DFT results

* tetragonal SrAu2Zn9 intermetallic (No. 141): r2SCAN reflectivity (450 nm) 66 %, reflectivity (550 nm) 67 %, reflectivity (633 nm) 67 %, reflectivity (650 nm) 68 %
* rhombohedral Sc7NBr12 (No. 148): r2SCAN+rVV10 d ln M/d ln V 2.42, bulk modulus 31.8 GPa